Simulation summary

Within r²SCAN+rVV10, L12 Fe<sub>3</sub>Ge is found to have a bulk modulus of 172 GPa.

Within r2SCAN, Zn<sub>2</sub>NBr [Pna2<sub>1</sub>] is found to have a bulk modulus of 50 GPa.

Within r2SCAN, HfTi2N [C2/m] is found to have a bulk modulus of 149 GPa.

Within r2SCAN, NiMnO2(OH) [Cmc21] is found to have a bulk modulus of 149 GPa.